First-principles data

r2SCAN with half a core hole run on amorphous oxide of In and Ga in the atomic ratio 1:2, O atom (neighbours Ga at 1.87 Å (which has 4 O), Ga at 1.95 Å (6 O), In at 2.14 Å (5 O)), pristine structure from quench run 7, 1 eV line broadening, absolute energy scale set by the measured peak of ZnO (remark: not checked against measurements; a learned potential made the glass) finished: O K-edge absorption cross section at the 1st of 4 peaks = 1.28 Mb, O K-edge XANES peak height (absolute cross section, 2nd of 4 peaks) = 0.87 Mb, photoabsorption cross-section σ at the 3rd of 4 O K-edge peaks = 0.62 Mb, peak absorption cross section σ_peak at the oxygen K edge (4th peak out of 4) = 0.49 Mb
PBEsol ΔSCF on r2SCAN+rVV10 geometries run on (101) surface of α-cristobalite SiO2 with a single-silanol density of 4.9 nm⁻², C atom (in a molecule with no bond to the surface; bonded to H, 2 C and Ru; one of 5 alike) of intact adsorbed RuCpEt(CO)2, adsorbed at an areal density of 0.61/nm² (remark: its lab check passed, but had no case like this) finished: binding energy E_b of the carbon 1s level with respect to the vacuum level of the surface without adsorbates (calibrated to one measured line) = 290.83 eV